Simulation summary

PBEsol predicts that rhombohedral AlO3Y [R-3] (+0.5% biaxial strain in the (0001) plane) has a unit cell dimension a of 5.232 Å, a lattice parameter c of 14.25 Å, a density ρ of 4.833 g/cm³, a mean nearest-neighbour distance of 1.972 Å, a distance from oxygen to the closest atom in its first coordination shell of 1.922 Å and a longest O–X distance (X = first-shell neighbor) of 2.173 Å. As measured, AlO3Y (orthorhombic, Pnma) has a density of 5.35 g/cm³ (single crystal, undoped).
r2SCAN gives zinc-blende GaP [F-43m] a hole conductivity effective mass (directional harmonic mean) of 0.227 m_0 and a melting point of 1752 K. When it is measured, the hole mass is 0.6 m_e (cubic) and the melting point is 1467 °C (zincblende, under 35 atm vapour pressure).
optB88-vdW predicts that monoclinic HfSSe [C2/m] (+2.25% shear strain between [010] and [001]) (remark: doubtful) has an average electron effective mass of 0.45 m_0.
PBEsol gives monoclinic MnSi2Ti [P21] (-0.5% uniaxial strain along [001]) a longest Mn–X distance (X = first-shell neighbor) of 2.261 Å and an average transverse strain of 0.155 %.